Computed values

formula & symmetry & theory & modulus of elasticity in shear [GPa] & Young's modulus E [GPa] \\
\hline
LiSc$_3$S$_4$ & C2/m, monoclinic & r2SCAN meta-GGA & 59 & 144 \\
Ta2Ni3S8 & Pbam & r2SCAN meta-GGA & 31 & 73 \\
erbium hafnate pyrochlore & - & r2SCAN meta-GGA & 106 & 267 \\
KAg$_3$Al$_2$ & Cmcm, orthorhombic & r2SCAN meta-GGA & 25 & 64 \\
C49 hafnium disilicide & Cmcm, orthorhombic & r2SCAN meta-GGA & 102 & 244 \\
RaCuCdF7 & P21/c & r2SCAN+U & 21 & 57 \\
Li4Ba3Bi4 & Immm & r2SCAN meta-GGA & 22 & 54 \\
wolframite-type magnesium tungstate & - & r2SCAN+U & 70 & 182 \\
ordered ErTe0.5Se0.5 & R3m, #160 & r2SCAN+rVV10 & 47 & 118 \\
K$_3$Au$_3$Sb$_2$ & R$\bar{3}$m, rhombohedral & r2SCAN meta-GGA & 10 & 26 \\
Ti$_2$VPd & P4/mmm, tetragonal & r2SCAN meta-GGA & 53 & 141 \\
Sc2Ti2O7 & Fd-3m & r2SCAN+rVV10 & 109 & 280 \\
MgHfPt$_2$ & Fm$\bar{3}$m, cubic & r2SCAN meta-GGA & 46 & 127 \\
Ce$_3$InC & Pm$\bar{3}$m, cubic & r2SCAN+rVV10 & 47 & 113 \\
ScCrOSe2 & Pnma & r2SCAN meta-GGA & 24 & 64 \\
Ca$_4$As$_2$S & I$\bar{4}$2d, tetragonal & r2SCAN+rVV10 & 31 & 78 \\
Co19Si8B4 & C2 & r2SCAN meta-GGA & 106 & 277 \\
YFe$_5$B$_2$ & Immm, orthorhombic & r2SCAN meta-GGA & 102 & 256 \\
Li$_2$Ni$_3$Zn$_4$ & P$\bar{3}$m1, trigonal & r2SCAN meta-GGA & 42 & 113 \\
Sc$_2$SiSe & I4$_1$/amd, tetragonal & r2SCAN+rVV10 & 55 & 135 \\
Magnéli phase V$_5$O$_9$ & - & r2SCAN+rVV10 & 98 & 255 \\
Li$_4$YAs$_2$ & R$\bar{3}$m, rhombohedral & DFT (PBEsol) & 46 & 107 \\
Sr2SnO4 & Imma & r2SCAN meta-GGA & 38 & 102 \\
Hf2Zr3N4 & C2/m & r2SCAN meta-GGA & 120 & 305 \\